Computed values

## cesium auride oxide (#194)
DFT (r2SCAN) results
shear modulus (Hill average): 3.33 GPa
Young's modulus (Hill average): 9.09 GPa
elastic constant C11: 21.92 GPa
elastic constant C12: 7.19 GPa
elastic constant C13: 3.47 GPa
elastic constant C33: 28.04 GPa

## YNiZn3 (P21/m)
SevenNet-l3i5 (machine-learned potential) results
volume: 17.2 Å³ per atom

## Pd$_2$Ag$_7$ (#162)
PET-OMat-S (machine-learned potential) results
shear modulus (Hill average): 29.95 GPa
Young's modulus (Hill average): 81.74 GPa
elastic constant C11: 150.8 GPa
elastic constant C12: 79.76 GPa
elastic constant C13: 71.25 GPa
elastic constant C33: 161.3 GPa

## Ag$_4$In (#87), Li-on-Ag substitution, 6.25% Li
vdW-DF2 results
remark: doubtful
density of states within about 0.4 eV of the Fermi level: 0.300 states/eV per atom

## Sc$_3$Rh$_2$In$_4$ (#174), Ga-on-In substitution (12-fold site), 1 in 12
PET-OMat-S (machine-learned potential) results
substitution energy: -0.35 eV

## BaMnP (#129), S-on-P substitution, 1 in 8
DFT-PBEsol results
density of states within about 0.4 eV of the Fermi level: 0.784 states/eV per atom
spin polarisation near the Fermi level: -24.20 %
net spin moment of the cell: 11.35 μB
largest spin moment on one atom: 1.484 μB

## IrIn3 (P42/mnm), Hg substituting for In (2-fold site), 1 in 24
DFT (r2SCAN) results
lattice constant a: 7.061 Å
lattice constant c: 7.217 Å
mean distance from the doped site to its 2 nearest neighbours: 2.725 Å
change in volume per atom: 0.089 %

## berndtite (tin disulfide) (#164), Au-on-Sn substitution, 1 in 9
r2SCAN+rVV10 results
remark: doubtful
net spin moment of the cell: 0.333 μB
largest spin moment on one atom: 0.098 μB